Simulation summary

Q: What does r2SCAN+rVV10 give for orthorhombic TlIBr (Pnna)?
A: The calculated density is 5.81 g/cc and the atomisation energy per atom is 2.35 eV per atom.